## amorphous SiO2 with 4.1 OH per nm², reaction O-H* + RuCp2 → O-Ru(C5H5)* + CpH (RuCp2 = bis(cyclopentadienyl)ruthenium) at a full inhibitor layer of acetic acid (bound by AcOH + OH* → C2H3O2* + H2O; 3.4 per nm²), less one molecule per cell,, 1.45 nm² cell
r2SCAN+rVV10 results
remark: one patch of a glass that a learned potential made; the slab has a lower form
d(H–C) of the reacting pair at the TS: 1.37 angstrom
d(Ru–O) of the reacting pair at the TS: 2.23 angstrom
d(O–H) of the reacting pair at the TS: 1.23 angstrom
reacting Ru-C distance at the transition state, shortest of 5: 2.21 angstrom
d(Ru–C)_TS, longest of 5 reacting pairs: 3.02 angstrom